Simulation summary

## Ti2OF5 (P3221)
HSE06 hybrid DFT results
computed E_g^dir: 1.57 eV

## C3H3KN10O2 (P-1)
r2SCAN+rVV10 results
computed E_g^dir: 3.24 eV

## CdIn2Br2Cl2 (C2/m)
HSE06 hybrid DFT results
computed E_g^dir: 2.90 eV
computed E_g (with SOC): 2.87 eV

## YbPtO3 (Cmcm)
HSE06 hybrid DFT results
computed E_g^dir: 0.73 eV

## Mg2PaN3 (Immm)
r2SCAN meta-GGA results
computed E_g^dir: 2.46 eV
computed E_g (with SOC): 1.78 eV

## LiTlTc2O8 (C2/m)
HSE06 hybrid DFT results
computed E_g^dir: 4.03 eV
computed E_g (with SOC): 3.74 eV
computed minimum vertical band gap in the presence of SOC: 4.01 eV

## Rb3AlBi2 (Ibam)
HSE06 hybrid DFT results
computed E_g^dir: 0.62 eV
computed E_g (with SOC): 0.28 eV
computed minimum vertical band gap in the presence of SOC: 0.28 eV

## In2Sn2O7 (Fd-3m)
HSE06 hybrid DFT results
computed E_g^dir: 1.98 eV
computed E_g (with SOC): 1.96 eV
computed minimum vertical band gap in the presence of SOC: 1.96 eV

## Rb2PaU2S6 (C2/m)
HSE06 hybrid DFT results
computed E_g^dir: 0.87 eV

## DyTmAg2Se4 (Cmm2)
HSE06 hybrid DFT results
remark: 4f levels left out
computed E_g^dir: 1.83 eV

## CsFeIrO6 (P312)
HSE06 hybrid DFT results
computed E_g^dir: 0.77 eV

## Tl2HfI5Br (I4mm)
HSE06 hybrid DFT results
computed E_g^dir: 2.68 eV
computed E_g (with SOC): 2.43 eV
computed minimum vertical band gap in the presence of SOC: 2.43 eV

## MnGa2TeSe3 (P1)
HSE06 hybrid DFT results
computed E_g^dir: 2.49 eV
computed E_g (with SOC): 2.43 eV

## Eu2SI2 (R-3m)
HSE06 hybrid DFT results
computed E_g^dir: 1.78 eV

## K3PrHo2Te6 (C2/m)
r2SCAN+rVV10 results
remark: 4f levels left out
computed E_g^dir: 2.14 eV
computed E_g (with SOC): 1.24 eV
computed minimum vertical band gap in the presence of SOC: 2.01 eV

## Cs2PtPo2 (Immm)
HSE06 hybrid DFT results
computed E_g^dir: 1.97 eV
computed E_g (with SOC): 0.69 eV
computed minimum vertical band gap in the presence of SOC: 1.50 eV